Calculated properties

[r2SCAN+rVV10] SiF4 adsorbed on Si(100)-(2×1), with one Cl on each dimer atom, coverage 0.85 per nm², intact: net Bader charge on the adsorbate = -0.02 e, vacuum level shift on adsorption = 0.05 eV
[rev-vdW-DF2] surface-bound Al(CH3CH(CH2)CH3) on Al3Sc (111), Al/Sc-terminated: net Bader charge on the adsorbate = 0.37 e, work function change on adsorption (one adsorbate per 1.16 nm²) = -0.35 eV, highest harmonic wavenumber of the adsorbate = 3010 cm-1